Q: What does HSE06 give for orthorhombic Rb2TlI3 in Immm?
A: The largest Tl–ligand distance in the first coordination shell is 3.663 angstrom.

Q: What does HSE06 give for orthorhombic K2TlCl3 in Immm (+1.5% biaxial strain in the (100) plane)?
A: The largest Tl–ligand distance in the first coordination shell is 3.258 angstrom and the strain along the (100) plane normal is -1.253 %.

Task: estimate the r2SCAN result for monoclinic KTlTeSe4 in Cm (+1.6% biaxial strain in the (001) plane).
Answer: largest Tl–ligand distance in the first coordination shell 3.917 angstrom and strain along the (001) plane normal -1.216 %

Task: estimate the HSE06+D3 result for monoclinic TlCl2Br in Cm (at 3 GPa).
Answer: largest Tl–ligand distance in the first coordination shell 2.696 angstrom and volume change -15.13 %

Task: estimate the r²SCAN+rVV10 result for monoclinic Tl2Pb2S3 in C2/m (-1% biaxial strain in the (001) plane).
Answer: largest Tl–ligand distance in the first coordination shell 3.264 angstrom and strain along the (001) plane normal 0.897 %